diffusion of the interstitial C along the Σ5 (210)[001] symmetric tilt grain boundary in CsCl-type NiAl by PBEsol (remark: not checked against measurements) => segregation energy relative to the same defect in bulk NiAl (negative = favourable) -1.86 eV
clean W(110), reaction C6H13S* + H2O → HexSH + OH* at a full inhibitor layer of hexanethiol (bound by HexSH → C6H13S* + ½ H2; 6.1 per nm²), 1.48 nm² cell, gas at 10 Pa by transition-state theory on rev-vdW-DF2//r2SCAN+rVV10 (remark: r2SCAN+rVV10 missed its lab check on layers' densities and losses; a higher saddle may lie on the way; an unconfirmed saddle; includes a rearrangement of the surface; the reference surface relaxed to a lower form; the saddle may be that of another motion; with estimated vibrations) => Arrhenius activation energy at 250 °C, relative to the adsorbed state 0.91 eV, log10(k/s⁻¹) from the adsorbed state at 250 °C 6.1
amorphous-phase Ga2O3, O atom (neighbours Ga at 1.83 Å (which has 4 O), Ga at 1.87 Å (5 O), Ga at 2.21 Å (5 O); 2.31 Å from the defect) at interstitial H (charge 0; as unbonded H; nearest metals Ga at 2.4 Å, Ga at 2.4 Å, Ga at 2.5 Å, Ga at 2.7 Å and Ga at 3.0 Å) by HSE06 on r2SCAN geometries (remark: a learned potential made the glass; this form is never the stable one in HSE06) => isotropic ¹⁷O hyperfine constant a_iso -29.2 MHz, smallest-magnitude ¹⁷O A-tensor principal component -18.1 MHz, ¹⁷O hyperfine coupling Ayy (intermediate-magnitude principal value) -18.9 MHz, ¹⁷O HFC tensor principal value of greatest magnitude -50.6 MHz
unsupported 8-cation-layer (101) slab cleaved from ferroelectric o-Hf0.5Zr0.5O2 (Pca21), polar axis c, Hf and Zr in alternate planes, with 1 × (O²⁻ added on the positive face and O²⁻ taken off on the negative face) per 37 Å² cell by r2SCAN+rVV10 (remark: not checked against measurements; it may have no barrier to the lower form; only metastable) => relaxation of the metal-layer spacing d_1,2 compared with the bulk crystal (first layer on the positive side of the polarization) -8.6 %, relaxation of the metal-layer spacing d_2,3 compared with the bulk crystal (first layer on the positive side of the polarization) 0.1 %, relaxation of the metal-layer spacing d_3,4 compared with the bulk crystal (first layer on the positive side of the polarization) -4.7 %, relaxation of the metal-layer spacing d_4,5 compared with the bulk crystal (first layer on the positive side of the polarization) 2.7 %, relaxation of the metal-layer spacing d_5,6 compared with the bulk crystal (first layer on the positive side of the polarization) -2.6 %, relaxation of the metal-layer spacing d_6,7 compared with the bulk crystal (first layer on the positive side of the polarization) 2.4 %